First-principles data

- Pt₂CoAl₃ (P4/mmm, no. 123): r2SCAN lowest optical-branch frequency at the BZ center (negative for an imaginary mode) 52.35 cm^-1
- Rb₄AuBr₃ (Cmmm, no. 65), on the lattice of Cs4AuBr3: PBEsol lowest optical-branch frequency at the BZ center (negative for an imaginary mode) 28.57 cm^-1
- BeHg₂Zn₂Se₅ (I4̄m2, no. 119): PBEsol lowest optical-branch frequency at the BZ center (negative for an imaginary mode) 24.28 cm^-1
- MgHgO₂ (R3̄m, no. 166): r2SCAN lowest optical-branch frequency at the BZ center (negative for an imaginary mode) 129.5 cm^-1, direction-averaged lattice contribution to the thermal conductivity at 300 K 22.68 W/(m K), phonon thermal conductivity perpendicular to the c-axis at 300 K 19.63 W/(m K), c-axis lattice thermal conductivity at 300 K 28.77 W/(m K), orientation-averaged phonon thermal conductivity at 300 K for isotopically pure material 23.22 W/(m K)
- Nb₂WTiSi₄ (Pmm2, no. 25): PBEsol lowest optical-branch frequency at the BZ center (negative for an imaginary mode) 44.74 cm^-1
- CsCaIrH₆ (F4̄3m, no. 216): PET-OMat-S+D3(BJ) (machine-learned potential) lowest optical-branch frequency at the BZ center (negative for an imaginary mode) 66.57 cm^-1
- HfIn₃N₄ (Pm3̄m, no. 221): r2SCAN lowest optical-branch frequency at the BZ center (negative for an imaginary mode) 105.1 cm^-1
- CsNaCdTe₂ (I4̄m2, no. 119): PBEsol lowest optical-branch frequency at the BZ center (negative for an imaginary mode) 44.26 cm^-1
- W₃Rh (Fm3̄m, no. 225): PBEsol lowest optical-branch frequency at the BZ center (negative for an imaginary mode) -45.77 cm^-1
- Ti₄Zn (I4/mmm, no. 139), +2.4% biaxial strain in the (100) plane, other dimensions held: MACE-MPA-0 (machine-learned potential) lowest optical-branch frequency at the BZ center (negative for an imaginary mode) 100.8 cm^-1
- SOCl2 (P21/m): PBEsol+D3 (remark: doubtful: it relaxed to a cell whose proportions differ from the given one's by over 8%) lowest optical-branch frequency at the BZ center (negative for an imaginary mode) 45.63 cm^-1
- ZrRh2Li (P4/mmm), +3.6% shear strain between [110] and [001]: HSE06 lowest optical-branch frequency at the BZ center (negative for an imaginary mode) 128.7 cm^-1
- ScAlSi2O7 (C2), on the lattice of LuAlSi2O7: r2SCAN lowest optical-branch frequency at the BZ center (negative for an imaginary mode) 92.04 cm^-1, relative permittivity ε_r (electronic contribution, averaged over directions) 3.208, n_avg (long-wavelength limit, mean over directions) 1.791
- anti-ThCr2Si2-type Gd₂BiO₂, -2% biaxial strain in the (001) plane: r2SCAN lowest optical-branch frequency at the BZ center (negative for an imaginary mode) 59.72 cm^-1
- K₄Be₄AsP₃ (Imm2, no. 44): PBEsol lowest optical-branch frequency at the BZ center (negative for an imaginary mode) 80.05 cm^-1
- La6Cu2SiGeSe14 (P3), -3.6% uniaxial strain along [1-100]: r2SCAN lowest optical-branch frequency at the BZ center (negative for an imaginary mode) 39.26 cm^-1